| Compound | Symmetry | System | Method | Remark | Result | measured |
|---|---|---|---|---|---|---|
| BaYCu2Ge2 | P-3m1, No. 164 | O_{i}[0] center, 24-atom cell, chemical potentials of the pure elements | optB88-vdW | doubtful: it includes the strain energy of another functional's geometry | formation energy -3.87 eV | - |
| SrPbCuO3 | C2/c, No. 15 | - | hybrid DFT (HSE06) | doubtful: it includes the strain energy of another functional's geometry | energy of mixing from Sr2CuO3 and Pb2CuO3 in the Immm structure -15.18 meV/atom | - |
| SrYCuSeTe2 | Cmcm, No. 63 | I_{Te} center, sublattice concentration 1/12 | hybrid DFT (HSE06) | - | calculated widest gap near the Fermi level 1.326 eV; calculated gap between filled and empty levels 0.000 eV | - |
| ordered In0.75Al0.25As | I-42m, No. 121 | Te_{As} center, sublattice concentration 1/16 | DFT (PBEsol) | - | substitution energy 0.57 eV | - |
| ordered Cd0.8Hg0.2Se(100) | I-4m2, No. 119 | 6.5 Å thin film | PET-OMat-S (machine-learned potential) | - | surface energy 0.26 J/m² | - |
| bismuth orthoniobate | I41/a, No. 88 | - | B3LYP | - | calculated widest gap near the Fermi level 4.413 eV; calculated gap between filled and empty levels 4.413 eV | BiNbO4 (phase not stated): band gap 2.6 eV |
| Ru5Ni2 | R-3m, No. 166 | - | vdW-DF2 | doubtful: it includes the strain energy of another functional's geometry | formation energy 0.23 eV per atom | - |
| cassiterite (tin(IV) oxide) | - | As_{O} center, sublattice concentration 1/16 | DFT (PBEsol) | doubtful: the k-mesh, or the interpolation on it, may be too coarse | net spin moment of the cell 0.926 μB | - |
| Ta3Al2C | P4132, No. 213 | - | r2SCAN+SOC | - | formation energy -0.55 eV per atom | - |
| ordered Ga0.6Al0.4P0.8Sb0.2(010) | Imm2, No. 44 | 4.0 Å thin film | MVS | - | electron affinity 3.49 eV | - |
| RbSrCl3 | P4/mbm, No. 127 | - | DFT (r2SCAN) | - | elastic constant C44 8.49 GPa; Poisson's ratio (Hill average) 0.309; longitudinal speed of sound in a polycrystal 3.647 km/s; transverse speed of sound in a polycrystal 1.916 km/s; elastic Debye temperature 196.9 K | - |
| Y2CoZn | Fm-3m, No. 225 | Zn_{Y}[0] center, simulation box of 32 atoms | DFT-LDA | - | density of states within about 0.4 eV of the Fermi level 0.812 states/eV per atom; net spin moment of the cell 0.013 μB; largest spin moment on one atom 0.003 μB | - |
| Ba2LaTaO6 | R-3, No. 148 | O_{i}[0] center, 30-atom cell, chemical potentials of the pure elements | MACE-MPA-0 (machine-learned potential) | - | formation energy 0.57 eV | - |
| Ir3Co5Ni2 | P3m1, No. 156 | - | DFT (PBEsol) | - | lattice constant a 2.599 Å; lattice constant c 20.23 Å | - |
| SrIrBN | P4/nmm | (100) surface, 9.4 Å film | DFT (r2SCAN) | - | mean distance to the nearest neighbour 1.899 Å; distance between the film's outermost nuclei 7.519 Å; shortest distance between two atoms 1.343 Å | - |
| Sr2CuCrO3S(100) | P4/nmm, No. 129 | 5.8 Å thin film | r2SCAN+rVV10 | - | electron affinity 2.32 eV | - |
| ordered Al0.5Ga0.5N | P3m1, No. 156 | V_{N}[0] center (next to 1 Al and 3 Ga), simulation box of 32 atoms | DFT (r2SCAN) | - | mean outward shift of the defect site's first shell of neighbours -0.062 Å; largest shift of a host atom 0.087 Å | - |
| In4HgSeTe2 | P2/m, No. 10 | - | vdW-DF-cx | - | density of states within about 0.4 eV of the Fermi level 0.384 states/eV per atom | - |
| Cd5Se4Te | I-4 | (100) surface, 4.9 Å film | r2SCAN+D3(BJ) | - | ionization potential 5.84 eV | - |
| MgYAu2 | P4/mmm | (110) surface, 9.6 Å film | DFT (PBEsol) | - | surface energy 0.96 J/m² | - |
| Ag2ZnGeS4 | Pmn21 | Cd substituting for Zn, 1 in 4 | PBE0 | - | calculated widest gap near the Fermi level 2.546 eV; calculated gap between filled and empty levels 2.546 eV | undoped Ag2ZnGeS4 (tetragonal, I-42m): band gap 2.5 eV |
| NbWCr2 | P4/mmm, No. 123 | V_{Nb}[0] center, simulation box of 32 atoms | DFT (PBEsol) | - | density of states within about 0.4 eV of the Fermi level 0.861 states/eV per atom | - |
| Fe5Co3 | I4/mmm, No. 139 | - | hybrid DFT (HSE06) | - | calculated band gap 0.00 eV | - |
| HfZrAg(110) | P4/mmm, No. 123 | 9.0 Å thin film | r2SCAN+SOC | - | surface energy 1.94 J/m² | - |